According to LDA, ordered Hf₀.₅Ti₀.₅C(11-20) (R-3m) (9.4 Å thick film) has a mean nearest-neighbour distance of 2.103 Å, a slab thickness between the outermost nuclei of 7.735 Å and a shortest interatomic contact of 2.016 Å.
At the PBEsol level, Hf₂Pd(100) (I4/mmm) (6.5 Å thick film) shows a mean nearest-neighbour distance of 2.720 Å, a slab thickness between the outermost nuclei of 4.764 Å and a shortest interatomic contact of 2.704 Å.
At the PBEsol level, a two-dimensional crystal of ordered BiSbSe₀.₇₅S₀.₂₅Te₂ shows a mean nearest-neighbour distance of 2.930 Å, a thickness t measured between outermost atomic centres of 7.310 Å, a cell length a of 8.392 Å, a mean interatomic distance between selenium and its 3 nearest neighbouring atoms of 2.859 Å and a mean interatomic distance between sulfur and its 3 nearest neighbouring atoms of 2.742 Å.
At the PBE level, Ba₂LaTaO₆(010) (C2/m) (12.3 Å thick film) shows a mean nearest-neighbour distance of 2.174 Å, a slab thickness between the outermost nuclei of 11.46 Å and a shortest interatomic contact of 1.871 Å.
At the PBE level, a (100)-oriented slab of ordered Mg₀.₅Zn₀.₅F₂ (~13 Å slab cut parallel to {110} of the tetragonal parent structure, with Br occupying the outermost F sites) shows a mean nearest-neighbour distance of 2.072 Å, a thickness t measured between outermost atomic centres of 14.36 Å and a minimum distance d_min from a substitution site to any atom in the rest of the slab of 2.515 Å.
At the PBE level, the (110) surface of rock-salt CaO (Fm-3m) (13.7 Å film) shows a mean nearest-neighbour distance of 2.320 Å, a slab thickness between the outermost nuclei of 11.73 Å and a shortest interatomic contact of 2.265 Å.
At the r²SCAN level, PbCdSeTe(11-20) (R3m) (8.5 Å thick film) shows a mean nearest-neighbour distance of 2.735 Å, a slab thickness between the outermost nuclei of 7.675 Å and a shortest interatomic contact of 2.637 Å.
At the PBEsol level, MnP-type nickel monogermanide(001) (8.6 Å thick film) shows a mean nearest-neighbour distance of 2.333 Å, a slab thickness between the outermost nuclei of 7.458 Å and a shortest interatomic contact of 2.323 Å.
At the PBEsol level, W₂MoSi₆(100) (C2/m) (7.8 Å thick film) shows a mean nearest-neighbour distance of 2.535 Å, a slab thickness between the outermost nuclei of 6.340 Å and a shortest interatomic contact of 2.521 Å.
At the PBEsol level, ordered HfGe₀.₅Si₁.₅(100) (C2) (6.6 Å thick film) shows a mean nearest-neighbour distance of 2.636 Å, a slab thickness between the outermost nuclei of 4.575 Å and a shortest interatomic contact of 2.596 Å.
According to PBEsol, ordered AlP₀.₅Sb₀.₅(11-20) (P3m1) (10.2 Å thick film) has a mean nearest-neighbour distance of 2.422 Å, a slab thickness between the outermost nuclei of 9.200 Å and a shortest interatomic contact of 2.311 Å.
According to PBE+D3(BJ), a two-dimensional crystal of ordered Cd₀.₇₅Hg₀.₂₅Cl₁.₂₅Br₀.₇₅ (Cm) (1 layer thick) has a mean nearest-neighbour distance of 2.700 Å, a thickness t measured between outermost atomic centres of 3.256 Å, a cell length a of 3.925 Å and a cell parameter along the b axis of 13.56 Å.
According to PBEsol, InAl₂P₂As(100) (Imm2) (4.0 Å thick film) has a mean nearest-neighbour distance of 2.357 Å, a slab thickness between the outermost nuclei of 2.632 Å and a shortest interatomic contact of 2.295 Å.
According to PBEsol, the (100) surface of RhCo (C2/m) (4.2 Å film) has a mean nearest-neighbour distance of 2.438 Å, a slab thickness between the outermost nuclei of 2.096 Å and a shortest interatomic contact of 2.386 Å.
At the r²SCAN level, HfTiN(010) (Cmmm) (14.9 Å thick film) shows a mean nearest-neighbour distance of 2.128 Å, a slab thickness between the outermost nuclei of 14.07 Å and a shortest interatomic contact of 2.084 Å.
According to PBE, the (110) surface of Mn2GaAl (Pmmm) (6.5 Å film) has a mean nearest-neighbour distance of 2.617 Å, a slab thickness between the outermost nuclei of 4.738 Å and a shortest interatomic contact of 2.600 Å.
At the rev-vdW-DF2 level, a two-dimensional crystal of Ni₂SbTe₂ (P6₃/mmc) (3-layer) shows a mean nearest-neighbour distance of 2.579 Å, a thickness t measured between outermost atomic centres of 20.88 Å and a mean layer spacing of 7.875 Å.
According to PBE, Hg₃O₂Cl₂(001) (P2₁/c) (9.6 Å thick film) (remark: doubtful: the cells may differ in a second way, such as a distortion that only some of them made, so their differences needn't come from the stated change) has a mean nearest-neighbour distance of 2.148 Å, a slab thickness between the outermost nuclei of 12.71 Å and a shortest interatomic contact of 1.998 Å.
According to PBEsol, Ta₂NbC₃(001) (I4/mmm) (20.0 Å thick film) has a mean nearest-neighbour distance of 2.181 Å, a slab thickness between the outermost nuclei of 17.96 Å and a shortest interatomic contact of 2.066 Å.
According to PBEsol, ordered Zr₀.₅Ti₀.₅Si(100) (P2₁/m) (5.1 Å thick film) has a mean nearest-neighbour distance of 2.574 Å, a slab thickness between the outermost nuclei of 3.627 Å and a shortest interatomic contact of 2.548 Å.
According to PBEsol, the (100) surface of rutile VO2 (P42/mnm) (6.8 Å film) has a mean nearest-neighbour distance of 1.826 Å, a slab thickness between the outermost nuclei of 6.481 Å and a shortest interatomic contact of 1.775 Å.
According to PBEsol, the (110) surface of NiSi2 (Fm-3m) (9.5 Å film) has a mean nearest-neighbour distance of 2.302 Å, a slab thickness between the outermost nuclei of 7.695 Å and a shortest interatomic contact of 2.262 Å.
According to PBEsol, Co₂Al(11-20) (P-3m1) (5.9 Å thick film) has a mean nearest-neighbour distance of 2.375 Å, a slab thickness between the outermost nuclei of 4.211 Å and a shortest interatomic contact of 2.346 Å.
According to PBEsol, the (110) surface plane of tetrataenite (NiFe) (3.5 Å thick film) has a mean nearest-neighbour distance of 2.392 Å, a slab thickness between the outermost nuclei of 1.687 Å and a shortest interatomic contact of 2.373 Å.
According to PBEsol, FeMn(101) (P4/mmm) (15.8 Å thick film) (remark: doubtful) has a mean nearest-neighbour distance of 2.349 Å, a slab thickness between the outermost nuclei of 13.80 Å and a shortest interatomic contact of 2.314 Å.
At the PBE level, GaBNP(11-20) (R3m) (4.8 Å thick film) shows a mean nearest-neighbour distance of 1.702 Å, a slab thickness between the outermost nuclei of 3.666 Å and a shortest interatomic contact of 1.412 Å.
According to PBE, scheelite hafnium germanate(001) (5.3 Å thick film) has a mean nearest-neighbour distance of 1.849 Å, a slab thickness between the outermost nuclei of 4.403 Å and a shortest interatomic contact of 1.801 Å.
According to PBEsol, the (11-20) surface of δ-WN (P-6m2) (4.3 Å film) has a mean nearest-neighbour distance of 2.092 Å, a slab thickness between the outermost nuclei of 2.679 Å and a shortest interatomic contact of 2.067 Å.
At the PBEsol level, ordered Si₁.₅Ge₀.₅C(100) (Imm2) (9.4 Å thick film) shows a mean nearest-neighbour distance of 1.957 Å, a slab thickness between the outermost nuclei of 9.356 Å and a shortest interatomic contact of 1.802 Å.
According to PBE+D3(BJ), a two-dimensional crystal of WMo₂Re₂S₁₀ (Cm) (2-layer) has a mean nearest-neighbour distance of 2.381 Å, a thickness t measured between outermost atomic centres of 9.270 Å and a mean layer spacing of 6.016 Å.
At the PBE level, LaNiZn(10-10) (P-62m) (18.9 Å thick film) shows a mean nearest-neighbour distance of 2.731 Å, a slab thickness between the outermost nuclei of 17.53 Å and a shortest interatomic contact of 2.550 Å.
At the LDA level, ordered Sn₀.₅Ge₀.₅Te(010) (Cm) (4.3 Å thick film) (remark: doubtful) shows a mean nearest-neighbour distance of 2.789 Å.